compound  system  theory  remark  out-of-plane polar cation-anion offset in cation plane 7 [Å]  out-of-plane polar cation-anion offset in cation plane 8 [Å]
(0001)-oriented wurtzite Al<sub>0.67</sub>Sc<sub>0.33</sub>N between shorted (111)-oriented platinum electrodes  8 cation planes thick, ordered alloy with zigzag chains of the rarer cation, at -1% biaxial strain, fcc Pt strained to fit the film, abrupt single-domain model, planes counted from the interface that the polarization points away from  r2SCAN+rVV10  not checked against measurements  0.54  0.60